Simulation summary

## (-111) face of monoclinic-phase HfO2 hydroxylated to 2.3 terminal and 2.3 bridging OH nm⁻² with 2.3 coadsorbed H2O nm⁻², Si atom (in Cl4Si2; bonded to Cl and Si, and to 2 O of the surface) of reacted Si2Cl6 (split into Cl4Si2 (on O) and 2 × Cl (on Hf)), adsorption density 0.76 nm⁻²
PBEsol ΔSCF on r2SCAN+rVV10 geometries results
remark: its lab check passed, but had no case like this; other products may be lower
Si 2p3/2 core-level binding energy (CLBE, from the surface's pre-adsorption vacuum level, aligned to one measured peak): 107.02 eV

## OH/H-terminated Si0.5Ge0.5(100) (OH on Si and H on Ge of each dimer, alternating sides along the row), surface Si atom (bonded to O and 2 Si, and to F of the adsorbate; 1.6 Å below the adsorbate-free surface's top heavy atom) beside reacted MoF6 (split into F5Mo (on Ge) and F (on Si)), adsorption density 0.82 nm⁻²
r2SCAN ΔSCF on r2SCAN+rVV10 geometries results
remark: its lab check passed, but had no case like this; one random arrangement of the alloy; other products may be lower
Si 2p3/2 core-level binding energy (CLBE, from the surface's pre-adsorption vacuum level, aligned to one measured peak): 105.57 eV
EB(Si 2p3/2) − EB(substrate Si 2p3/2): 1.93 eV
initial-state term of ΔEB(Si 2p3/2) relative to the substrate line: 1.12 eV
final-state term of ΔEB(Si 2p3/2) relative to the substrate peak: 0.81 eV

## (2×1)-reconstructed Si(100) surface with each dimer atom capped by one H, surface Si atom (bonded to 3 Si, and to Sb of the adsorbate; level with the adsorbate-free surface's top heavy atom) beside the adsorbed product of the step Si-H* + Sb(NMe2)3 → Si-Sb(NMe2)2* + HNMe2, adsorption density 0.85 nm⁻²
r2SCAN ΔSCF on r2SCAN+rVV10 geometries results
remark: its lab check passed, but had no case like this; the product may have lower forms; less sure, as electrons probably drifted into a level that the hole pulls down
Si 2p3/2 core-level binding energy (CLBE, from the surface's pre-adsorption vacuum level, aligned to one measured peak): 103.89 eV
EB(Si 2p3/2) − EB(substrate Si 2p3/2): 0.04 eV
final-state term of ΔEB(Si 2p3/2) relative to the substrate peak: 0.02 eV

## bare β-Si3N4(0001), surface Si atom (bonded to 3 N, and to C of the adsorbate; 0.2 Å below the adsorbate-free surface's top heavy atom; one of 2 alike) beside reacted AlMe2(OiPr) (split into Al (on N), 2 × CH3 (on Si) and C3H7O (on Si)), coverage 0.67 per nm²
HSE06 ΔSCF on r2SCAN+rVV10 geometries results
remark: its lab check passed, but had no case like this; the surface is metastable, as it has a lower form; other products may be lower
Si 2p3/2 core-level binding energy (CLBE, from the surface's pre-adsorption vacuum level, aligned to one measured peak): 106.95 eV
EB(Si 2p3/2) − EB(substrate Si 2p3/2): 0.14 eV